trigonal Ca3NiSi6 (#164) by DFT-PBEsol → E_form -0.51 eV/atom
orthorhombic YVSi (#62) by DFT (r2SCAN) → E_form -0.62 eV/atom
triclinic Mn2GeWO6 (#2) by r2SCAN+U → E_form -1.97 eV/atom
orthorhombic Zr3TaMo2B2CN3 (#38) by DFT (r2SCAN) → E_form -1.25 eV/atom